compound & system & functional & remark & mean Cl-La ICOHP for added Cl bonded to 3 La [eV] & ICOBI bond index of the Cl–La bonds, averaged over added Cl with La coordination number 3 \\
\hline
initially bare hexagonal La2O3(0001) surface with 2 Cl in place of each of 1.7 O per nm² & 1.20 nm² cell & r2SCAN+rVV10 & from a provisional projection & -2.33 & 0.35 \\